| Formula | Space group | Case | Functional | Remark | Result |
|---|---|---|---|---|---|
| amorphous In-Zn oxide (In:Zn = 1:3) | - | Zn atom (bonded to 4 O; 2.89 Å from the defect) at an O vacancy holding two H (charge +2; as one H on metal and a hydroxyl; the missing O was bonded to 4 Zn; nearest metals Zn at 1.9 Å, Zn at 1.9 Å, Zn at 2.1 Å, Zn at 3.2 Å and Zn at 3.4 Å) | HSE06 on r2SCAN geometries | such values missed their lab check; a learned potential made the glass | electric quadrupole interaction constant C_Q(⁶⁷Zn) 15.8 MHz |
| amorphous phase of In-Ga-Zn-O with 3:1:2 cation stoichiometry | - | O atom (neighbours Zn at 1.98 Å (which has 4 O), Zn at 2.08 Å (4 O), In at 2.14 Å (6 O), In at 2.16 Å (6 O)), defect-free, quenched sample 6, 1 eV broadening, energy scale calibrated to ZnO's measured peak | r2SCAN with half a core hole | such values missed their lab check; a learned potential made the glass | oxygen K-edge photoabsorption onset (defined by σ reaching 0.25 Mb) 531.81 eV; O K-edge absorption centroid position in the 528–548 eV window 538.40 eV; 1st peak energy in O K-XANES (of 3 peaks) 533.6 eV; absorption peak position E_peak at the O K edge (peak 2 of 3) 536.7 eV; O K-edge photoabsorption peak location (no. 3 of 3) 538.7 eV |
| amorphous In-Ga-O with In:Ga = 1:5 | - | O atom (bonded to 3 Ga at 1.82 to 2.05 Å), defect-free, quenched sample 3 | DFT (r2SCAN) | such values missed their lab check; a learned potential made the glass | ¹⁷O quadrupolar coupling constant C_Q 4.99 MHz; quadrupole asymmetry parameter η 0.65 |
| α-gallium mononitride | - | scandium–lithium complex (Sc_Ga–Li_Ga), charge -2, Cs symmetry, local vibrational mode: the 2nd highest of 9, mostly of atoms other than the defect's Li | RPBE at r2SCAN's lattice | may lie within the host's longitudinal optical band | harmonic frequency 740 1/cm |
| amorphous phase of In-Ga-Zn-O with 1:3:6 cation stoichiometry | - | Ga atom (bonded to 4 O at 1.82 to 1.86 Å) (the lower in coupling of 2 such), defect-free, quenched sample 7 | DFT (r2SCAN) | such values missed their lab check; a learned potential made the glass | nuclear quadrupole coupling constant C_Q of ⁷¹Ga 10.8 MHz; quadrupole asymmetry parameter η 0.67 |
| molybdenum mononitride (MoN) | #62 | phosphorus hopping between interstitial positions, at rest P takes a site of N and pushes that atom out | PBEsol on rescaled r2SCAN geometries | not checked against measurements; the small cell strains the interstitial, raising its energy; the small cell strains the saddle, raising its energy; a lower path may have been missed; reaching this path from the most stable site may cost more | migration energy E_m within the (100) plane excluding ZPE 3.38 eV; migration energy E_m within the (100) plane including r2SCAN ZPE 3.37 eV |
| Ir(111), with a quarter layer of O in fcc hollows (2×2) | - | Cl atom (in Cl2Ga; bonded to Ga, and to Ir of the surface) of reacted GaCl3 (split into Cl2Ga (on Ir) and Cl (on Ir)), coverage 0.98 per nm² | r2SCAN+rVV10 | other products may be lower | Cl-Ga bond distance 2.35 Å; bond length between adsorbate Cl and surface Ir 2.43 Å; Δz above the uppermost heavy atom of the adsorbate-free surface 1.2 Å |
| hydroxylated wurtzite ZnO(0001), with 5.6 bridging OH per nm² | - | ordered monolayer of the silanetriol C6H8O3Si (O-H* + R-Si(OH)3 → O-Si(OH)2R* + H2O, R = phenyl), 3.7 molecules per nm², 2 per cell | rev-vdW-DF2 | this kind of calculation missed its lab check; the polar slab has an unscreened field; the silanes aren't cross-linked; protons moved, so the layer isn't quite the equation's product; includes a rearrangement of the surface | monolayer thickness (top atom of the uncoated surface to top atom of the molecules, excluding H) 5.8 Å |
| gas-phase ligand exchange between MoH(O)2Br and SiH4 to form MoH2(O)2 and SiH3Br | - | - | ωB97M-V//ωB97X-D3(BJ) | - | Eckart tunnelling factor κ at 100 °C for the highest TS 1; Eckart tunnelling factor κ at 200 °C for the highest TS 1; Eckart tunnelling factor κ at 300 °C for the highest TS 1; Eckart tunnelling factor κ at 400 °C for the highest TS 1 |
| (0001)-oriented AlN with OH (θ = 0.75) and H2O (θ = 0.25) preadsorbed on separate top Al atoms, plus HCl adsorbed at an areal density of 1.0 × 10¹⁴ cm⁻² | - | 1.00 nm² cell | r2SCAN+rVV10 | a rebuilt layer, which a real surface needn't reach; the polar slab has an unscreened field; the starting surface has a lower form | vacuum potential energy step change from the unmodified surface, relative to the deep-slab potential 0.80 eV |
| amorphous phase of In-Ga-Zn-O with 1:1:4 cation stoichiometry | - | O atom (of a hydroxyl; neighbours Ga at 1.92 Å (which has 5 O), Zn at 2.00 Å (4 O), In at 2.35 Å (6 O); H at 1.008 Å; 1.01 Å from the defect) at interstitial H (charge +1; as a hydroxyl; nearest metals Zn at 2.4 Å, Ga at 2.4 Å, Zn at 2.6 Å, In at 2.7 Å and Ga at 2.8 Å), 1 eV broadening, energy scale calibrated to ZnO's measured peak | r2SCAN with half a core hole | such values missed their lab check; a learned potential made the glass; includes a lasting rearrangement of the glass | oxygen K-edge photoabsorption onset (defined by σ reaching 0.25 Mb) 534.07 eV; O K-edge absorption centroid position in the 528–548 eV window 540.29 eV; 1st peak energy in O K-XANES (of 3 peaks) 537.1 eV; absorption peak position E_peak at the O K edge (peak 2 of 3) 540.3 eV; O K-edge photoabsorption peak location (no. 3 of 3) 546.2 eV |
| Ni | Fm-3m | free-standing 0.47 nm diameter [111] nanowire, 10 atoms per repeat | r2SCAN on rescaled PBEsol geometries | not checked against measurements | per-atom excess energy E_exc vs. bulk (0 K) 1.472 eV atom⁻¹; surface excess energy based on nominal area at 0 K 2.64 J/m^2 |
| surface reaction TaH3(a) → TaH2(a) + H(a) on the N termination of ε-TaN(10-11) | - | - | harmonic transition-state theory on RPBE//rev-vdW-DF2 | - | log10 k_fwd (s⁻¹) at 200 °C 5.9; log10 k_fwd (s⁻¹) at 300 °C 7.1; log10 k_fwd (s⁻¹) at 400 °C 7.9; log10 of the reverse reaction rate per site in s⁻¹ at unit coverages and 300 °C 6.4 |
| Nb-doped α-Ga2O3 (R-3c) with 3.12% of the Ga sites substituted (1.3×10²¹ cm⁻³) | - | periodic array of neutral dopants, at the undoped r2SCAN lattice, no spin-orbit coupling | TASK on r2SCAN geometries | not checked against measurements | mag. moment/dopant 2 μB; atom-resolved magnetic moment M(Nb) 1.58 μB; mag. moment on the atoms bonded to Nb -0.04 μB |
| unmodified MgO (100) surface | - | ordered monolayer of the sulfonic acid C4H10O3S (R-SO3H → RSO3* + H*, R = butyl, H* on a surface anion), 4.55 molecules per nm², 2 per cell | rev-vdW-DF2 | not checked against measurements | SAM formation energy per molecule vs the unfunctionalized surface and gas-phase precursor (negative if exothermic) -2.17 eV; reaction energy per unit area relative to the uncoated surface and gas-phase molecules (negative = favorable) -9.8 eV/nm² |
| freestanding HfO2 membrane with (-111) faces and 6 cation layers, derived from the monoclinic P21/c polymorph | - | 2×1 cell, bare, doped with 2 Y for Hf and 1 O vacancy per 87 Å² cell, dopants in the outermost cation layer | PBEsol on r2SCAN+rVV10 geometries | not checked against measurements | energy to dissolve bixbyite Y2O3 in the host and precipitate monoclinic HfO2 -0.421 eV per Y; dopant-induced shift in the vacuum-level step ΔE_vac (dopant side minus far side) -0.52 eV |
| 4H-SiC | P63mc | interstitial Ta, 4H polytype, charge +3, no free-carrier scattering, 1e20 defects/cm³, averaged over directions | PBEsol (partly with r2SCAN force constants) + T-matrix and Boltzmann transport | the same calculation in r2SCAN missed its lab check on dopants that give free carriers; the defect's scattering is probably a little low; from a small supercell, whose images affect the defect strongly | drop in κ_lat at T = 300 K 78 %; thermal resistivity increment ΔW (300 K) 8.4 m K/kW |
| Li+V co-substituted AlN in the zinc blende structure (cation site fractions: Li 8.33%, V 8.33%) | - | stress-free, one quasi-random Al40Li4V4N48 cell | DFT (PBEsol) | not checked against measurements; an electronic state is unsure | cell parameter a 4.393 Å |
| first activated complex in the rupture of the Si-O bond of the SiO2 model cluster Si(OH)3-OSi(OH)2F by H2O in aqueous medium | - | 3 further explicit waters, in pure water, associative path; at this point: Si-O forms | B3LYP-D4/C-PCM | - | interatomic distance r(Si-O) for the bond to the departing group 1.640 Å; imag. freq. (abs. value) 123 1/cm; Si-O distance (forming bond) 2.220 Å; ∠(incoming group···central atom–leaving group) 81 deg |
| a shorted capacitor of polar (Pca21) Hf0.5Zr0.5O2 (001) between Mo(110) electrodes | - | 8 cation planes thick, ordered alloy, bcc Mo strained to fit the film, abrupt single-domain model, polarization counted from cubic fluorite, polarized from bottom to top, with one added H atom between cation planes 6 and 7 from the bottom, one per 79 Å², neutral cell, planes counted from the interface that the polarization points away from | r2SCAN+rVV10 | not checked against measurements | change in band position relative to the Fermi level in cation plane 7 on introducing the defect -0.12 eV; change in band position relative to the Fermi level in cation plane 8 on introducing the defect 0.00 eV |
| Si(100)-(2×1) with one OH and one H coadsorbed on each dimer in a non-alternating arrangement along the row | - | Cl atom (bonded to Si of the surface) of reacted GeCl4 (split into Cl3Ge (on Si) and Cl (on Si)), coverage 0.85 per nm² | PBEsol ΔSCF on r2SCAN+rVV10 geometries | its lab check passed, but had no case like this; the surface is metastable, as it has a lower form; includes a rearrangement of the slab; other products may be lower | E_B(Cl 2p3/2) (adsorbate-free surface E_vac = 0, calibrated to one experimental line) 203.65 eV |
| transition state of the gas-phase insertion Ti(CH3)2Cp2 + SiF2 → Ti(SiF2CH3)(CH3)Cp2 | - | singlet path | ωB97X-D3(BJ) | - | unsigned imaginary frequency ν_i 122 1/cm; Hirshfeld fragment charge (first reactant) 0.22 e |
| bare Ta(110) slab | - | surface Ta atom (bonded to H and 10 Ta, and to C and Cl of the adsorbate; 0.1 Å above the adsorbate-free surface's top heavy atom) beside reacted AlMe2Cl (split into C2H5Al (on Ta), H (on Ta) and Cl (on Ta)), coverage 0.81 per nm² | r2SCAN+rVV10 | other products may be lower | Ta-H bond distance 2.06 Å; Ta-Ta bond length (min) 2.82 Å; maximum bond distance r_max(Ta–Ta) 3.45 Å; tantalum–carbon bond distance to the adsorbate 2.41 Å; tantalum–chlorine bond distance to the adsorbate 2.59 Å |
| 2H-tungsten(IV) selenide | #194 | oxygen–nitrogen complex (O_Se–N_Se), 2H polytype, at the measured lattice, charge -1, C3v symmetry | DFT (PBEsol) | - | average distance between the defect N atom and 3 neighboring W atoms 2.018 Å; average distance between the defect O atom and 3 neighboring W atoms 2.088 Å |